1. Mo(110) slab with a p(2×1) array of O adatoms in threefold-coordinated hollows (½ monolayer), surface Mo atom (bonded to 2 O and 10 Mo, and to N of the adsorbate; 1.0 Å below the adsorbate-free surface's top heavy atom) beside intact adsorbed Ti(NMe2)4, surface coverage 0.89 nm⁻²: r²SCAN+rVV10 (remark: at best metastable, as a reacted form is lower) min. Mo-O bond distance 2.07 Å, largest bond length d(Mo–O) 2.12 Å, smallest bonded Mo–Mo distance 2.54 Å, d_max(Mo–Mo) 3.29 Å, Mo–N bond length to the adsorbate 2.39 Å
2. clean Si(100)-p(2×2) with buckled dimers, Mo atom (bonded to 2 O and 2 Cl) of intact adsorbed MoO2Cl2, surface coverage 0.85 nm⁻²: r²SCAN+rVV10 (remark: at best metastable, as a reacted form is lower) min. Mo-O bond distance 1.83 Å, largest bond length d(Mo–O) 1.89 Å, min. Mo-Cl bond distance 2.25 Å, largest bond length d(Mo–Cl) 2.54 Å, vertical offset Δz from the highest non-H atom of the pre-adsorption surface 1.5 Å